Computed values

Y2Be2SiO7 in P-421m, at 300 K / DFT (r2SCAN) / a-axis lattice thermal conductivity 7.4 W/(m·K) / b-direction phonon thermal conductivity kph 7.4 W/(m·K) / c-axis lattice thermal conductivity 8.3 W/(m·K)
NiZnO2 in R-3m, temp. 300 K / r²SCAN+U / lattice component of thermal conductivity (κl) 12 W/(m·K) / lattice thermal conductivity κ_pure of isotopically pure material 12 W/(m·K) / polycrystalline lattice thermal conductivity (100 nm grain size) 7.9 W/(m·K) / lattice contribution to the thermal diffusivity 3.3 mm²/s / constant-volume heat capacity 3.66 MJ/(m³ K) / specific-heat-weighted anharmonic phonon linewidth in percent of frequency 3.5
NiCo2F6 in P42/mnm, at 300 K / r²SCAN+U / a-axis lattice thermal conductivity 9.0 W/(m·K) / b-direction phonon thermal conductivity kph 9.0 W/(m·K) / c-axis lattice thermal conductivity 14 W/(m·K)
Ti2MnBa3O9 in P6_3mc, temp. 600 K / r²SCAN+U / lattice component of thermal conductivity (κl) 2.7 W/(m·K) / lattice thermal conductivity κ_pure of isotopically pure material 2.7 W/(m·K) / polycrystalline lattice thermal conductivity (100 nm grain size) 2.3 W/(m·K) / lattice contribution to the thermal diffusivity 0.92 mm²/s / constant-volume heat capacity 2.98 MJ/(m³ K) / specific-heat-weighted anharmonic phonon linewidth in percent of frequency 4.5
Pt2MgBa3O9 in P6_3/mmc, temp. 600 K / DFT (r2SCAN) (remark: metallic, and in good metals electrons carry most of the heat; the lattice part leaves out scattering by electrons, so may be too high) / lattice component of thermal conductivity (κl) 1.7 W/(m·K) / lattice thermal conductivity κ_pure of isotopically pure material 1.7 W/(m·K) / polycrystalline lattice thermal conductivity (100 nm grain size) 1.4 W/(m·K) / lattice contribution to the thermal diffusivity 0.58 mm²/s / constant-volume heat capacity 2.83 MJ/(m³ K) / specific-heat-weighted anharmonic phonon linewidth in percent of frequency 5.8
TiSi2O6 in C2/c, temp. 600 K / DFT (r2SCAN) / a-axis lattice thermal conductivity 4.5 W/(m·K) / b-direction phonon thermal conductivity kph 4.5 W/(m·K) / c-axis lattice thermal conductivity 6.7 W/(m·K)
HgAl2S4 in I-4, at 600 K / DFT (r2SCAN) / a-axis lattice thermal conductivity 1.1 W/(m·K) / b-direction phonon thermal conductivity kph 1.1 W/(m·K) / c-axis lattice thermal conductivity 1.3 W/(m·K)
GaSr3Na3P4 in P6_3mc, temp. 300 K / r²SCAN+rVV10 / lattice component of thermal conductivity (κl) 1.5 W/(m·K) / lattice thermal conductivity κ_pure of isotopically pure material 1.5 W/(m·K) / polycrystalline lattice thermal conductivity (100 nm grain size) 1.1 W/(m·K) / lattice contribution to the thermal diffusivity 0.98 mm²/s / constant-volume heat capacity 1.54 MJ/(m³ K) / specific-heat-weighted anharmonic phonon linewidth in percent of frequency 3.2
AlCrW2O8 in P2/c, at 600 K / r²SCAN+U / a-axis lattice thermal conductivity 5.2 W/(m·K) / b-direction phonon thermal conductivity kph 4.3 W/(m·K) / c-axis lattice thermal conductivity 4.7 W/(m·K)
BaZnSe2O8 in R-3, temp. 300 K / DFT (r2SCAN) / a-axis lattice thermal conductivity 2.2 W/(m·K) / b-direction phonon thermal conductivity kph 2.2 W/(m·K) / c-axis lattice thermal conductivity 1.5 W/(m·K)
MnCo2Se4 in C2/m, temp. 600 K / DFT (r2SCAN) (remark: metallic, and in good metals electrons carry most of the heat; the lattice part leaves out scattering by electrons, so may be too high) / lattice component of thermal conductivity (κl) 2.0 W/(m·K) / lattice thermal conductivity κ_pure of isotopically pure material 2.1 W/(m·K) / polycrystalline lattice thermal conductivity (100 nm grain size) 1.8 W/(m·K) / lattice contribution to the thermal diffusivity 0.91 mm²/s / constant-volume heat capacity 2.25 MJ/(m³ K) / specific-heat-weighted anharmonic phonon linewidth in percent of frequency 3.4
NpCu2Tl2S4 in C2/m, temp. 300 K / DFT (r2SCAN) / a-axis lattice thermal conductivity 0.78 W/(m·K) / b-direction phonon thermal conductivity kph 0.91 W/(m·K) / c-axis lattice thermal conductivity 0.37 W/(m·K)
AlAgGeSe4 in I-4, temp. 300 K / r²SCAN+rVV10 / lattice component of thermal conductivity (κl) 1.9 W/(m·K) / lattice thermal conductivity κ_pure of isotopically pure material 1.9 W/(m·K) / polycrystalline lattice thermal conductivity (100 nm grain size) 1.1 W/(m·K) / lattice contribution to the thermal diffusivity 1.2 mm²/s / constant-volume heat capacity 1.52 MJ/(m³ K) / specific-heat-weighted anharmonic phonon linewidth in percent of frequency 2.3
Au2CaF8 in I422, temp. 300 K / DFT (r2SCAN) / lattice component of thermal conductivity (κl) 2.4 W/(m·K) / lattice thermal conductivity κ_pure of isotopically pure material 2.4 W/(m·K) / polycrystalline lattice thermal conductivity (100 nm grain size) 1.8 W/(m·K) / lattice contribution to the thermal diffusivity 1.1 mm²/s / constant-volume heat capacity 2.31 MJ/(m³ K) / specific-heat-weighted anharmonic phonon linewidth in percent of frequency 2.9
ZnCa2AsP in Cmc2_1, temp. 600 K / DFT (r2SCAN) / a-axis lattice thermal conductivity 2.1 W/(m·K) / b-direction phonon thermal conductivity kph 0.98 W/(m·K) / c-axis lattice thermal conductivity 1.4 W/(m·K)
Ba5(PO4)3Br in P63/m, at 300 K / DFT (r2SCAN) / lattice component of thermal conductivity (κl) 1.1 W/(m·K) / lattice thermal conductivity κ_pure of isotopically pure material 1.1 W/(m·K) / polycrystalline lattice thermal conductivity (100 nm grain size) 0.90 W/(m·K) / lattice contribution to the thermal diffusivity 0.59 mm²/s / constant-volume heat capacity 1.79 MJ/(m³ K) / specific-heat-weighted anharmonic phonon linewidth in percent of frequency 5.1
AlB2-type vanadium diboride in P6/mmm, temp. 600 K / DFT (r2SCAN) (remark: metallic, and in good metals electrons carry most of the heat; by r2SCAN, their part is 91 W/(m K) at 300 K; the lattice part leaves out scattering by electrons, so may be too high) / a-axis lattice thermal conductivity 44 W/(m·K) / b-direction phonon thermal conductivity kph 44 W/(m·K) / c-axis lattice thermal conductivity 33 W/(m·K)
Sc2Cu2Ge4O13 in P2_1/m, temp. 600 K / DFT (r2SCAN) / a-axis lattice thermal conductivity 1.7 W/(m·K) / b-direction phonon thermal conductivity kph 1.9 W/(m·K) / c-axis lattice thermal conductivity 2.7 W/(m·K)
orthorhombic arsenic pentoxide, temp. 300 K / DFT (r2SCAN) / lattice component of thermal conductivity (κl) 4.6 W/(m·K) / lattice thermal conductivity κ_pure of isotopically pure material 4.7 W/(m·K) / polycrystalline lattice thermal conductivity (100 nm grain size) 3.5 W/(m·K) / lattice contribution to the thermal diffusivity 2.0 mm²/s / constant-volume heat capacity 2.31 MJ/(m³ K) / specific-heat-weighted anharmonic phonon linewidth in percent of frequency 1.7
GeO (germanium monoxide) in Pmn2_1, temp. 300 K / r²SCAN+rVV10 / a-axis lattice thermal conductivity 25 W/(m·K) / b-direction phonon thermal conductivity kph 3.1 W/(m·K) / c-axis lattice thermal conductivity 12 W/(m·K)
HfSr2O4 in P4_2/ncm, temp. 300 K / DFT (r2SCAN) / lattice component of thermal conductivity (κl) 2.3 W/(m·K) / lattice thermal conductivity κ_pure of isotopically pure material 2.3 W/(m·K) / polycrystalline lattice thermal conductivity (100 nm grain size) 2.0 W/(m·K) / lattice contribution to the thermal diffusivity 1.0 mm²/s / constant-volume heat capacity 2.29 MJ/(m³ K) / specific-heat-weighted anharmonic phonon linewidth in percent of frequency 4.8
Al4CaBaO8 in Imm2, temp. 600 K / DFT (r2SCAN) / lattice component of thermal conductivity (κl) 2.6 W/(m·K) / lattice thermal conductivity κ_pure of isotopically pure material 2.6 W/(m·K) / polycrystalline lattice thermal conductivity (100 nm grain size) 2.3 W/(m·K) / lattice contribution to the thermal diffusivity 0.91 mm²/s / constant-volume heat capacity 2.82 MJ/(m³ K) / specific-heat-weighted anharmonic phonon linewidth in percent of frequency 3.4
MoO3 (molybdenum trioxide) in P6_3/m, temp. 600 K / DFT (r2SCAN) / a-axis lattice thermal conductivity 1.0 W/(m·K) / b-direction phonon thermal conductivity kph 1.0 W/(m·K) / c-axis lattice thermal conductivity 4.4 W/(m·K)
Ba3Ge6O9N4 in P3, temp. 300 K / DFT (r2SCAN) / lattice component of thermal conductivity (κl) 1.6 W/(m·K) / lattice thermal conductivity κ_pure of isotopically pure material 1.6 W/(m·K) / polycrystalline lattice thermal conductivity (100 nm grain size) 1.3 W/(m·K) / lattice contribution to the thermal diffusivity 0.83 mm²/s / constant-volume heat capacity 1.97 MJ/(m³ K) / specific-heat-weighted anharmonic phonon linewidth in percent of frequency 2.9
SnIn4Se8 in R3m, temp. 300 K / r²SCAN+rVV10 / lattice component of thermal conductivity (κl) 1.7 W/(m·K) / lattice thermal conductivity κ_pure of isotopically pure material 1.7 W/(m·K) / polycrystalline lattice thermal conductivity (100 nm grain size) 1.0 W/(m·K) / lattice contribution to the thermal diffusivity 1.1 mm²/s / constant-volume heat capacity 1.48 MJ/(m³ K) / specific-heat-weighted anharmonic phonon linewidth in percent of frequency 3.4
LaOSe in Cmce, at 600 K / DFT (r2SCAN) / lattice component of thermal conductivity (κl) 1.5 W/(m·K) / lattice thermal conductivity κ_pure of isotopically pure material 1.5 W/(m·K) / polycrystalline lattice thermal conductivity (100 nm grain size) 1.3 W/(m·K) / lattice contribution to the thermal diffusivity 0.76 mm²/s / constant-volume heat capacity 1.92 MJ/(m³ K) / specific-heat-weighted anharmonic phonon linewidth in percent of frequency 7.3
Gd2GeB2O8 in Pbcn, at 600 K / DFT (r2SCAN) / lattice component of thermal conductivity (κl) 3.2 W/(m·K) / lattice thermal conductivity κ_pure of isotopically pure material 3.3 W/(m·K) / polycrystalline lattice thermal conductivity (100 nm grain size) 2.6 W/(m·K) / lattice contribution to the thermal diffusivity 0.97 mm²/s / constant-volume heat capacity 3.35 MJ/(m³ K) / specific-heat-weighted anharmonic phonon linewidth in percent of frequency 2.4
MgBaTe2O7 in Ama2, temp. 600 K / DFT (r2SCAN) / a-axis lattice thermal conductivity 3.2 W/(m·K) / b-direction phonon thermal conductivity kph 1.1 W/(m·K) / c-axis lattice thermal conductivity 2.3 W/(m·K)
CsYZnTe3 in Cmcm, at 300 K / r²SCAN+rVV10 / lattice component of thermal conductivity (κl) 1.2 W/(m·K) / lattice thermal conductivity κ_pure of isotopically pure material 1.3 W/(m·K) / polycrystalline lattice thermal conductivity (100 nm grain size) 1.0 W/(m·K) / lattice contribution to the thermal diffusivity 1.1 mm²/s / constant-volume heat capacity 1.14 MJ/(m³ K) / specific-heat-weighted anharmonic phonon linewidth in percent of frequency 2.2
ZrY2S5 in Pnma, temp. 300 K / DFT (r2SCAN) / a-axis lattice thermal conductivity 2.8 W/(m·K) / b-direction phonon thermal conductivity kph 3.6 W/(m·K) / c-axis lattice thermal conductivity 3.5 W/(m·K)
B-type scandium oxide, temp. 300 K / DFT (r2SCAN) / lattice component of thermal conductivity (κl) 6.1 W/(m·K) / lattice thermal conductivity κ_pure of isotopically pure material 6.1 W/(m·K) / polycrystalline lattice thermal conductivity (100 nm grain size) 4.8 W/(m·K) / lattice contribution to the thermal diffusivity 2.2 mm²/s / constant-volume heat capacity 2.84 MJ/(m³ K) / specific-heat-weighted anharmonic phonon linewidth in percent of frequency 2.7 [lab value: Sc2O3 (Ia-3): thermal conductivity = 16.5 W/(m K) (undoped)]
Mo3Ba2O10 in C2/m, temp. 300 K / r²SCAN+U / a-axis lattice thermal conductivity 1.6 W/(m·K) / b-direction phonon thermal conductivity kph 1.4 W/(m·K) / c-axis lattice thermal conductivity 1.3 W/(m·K)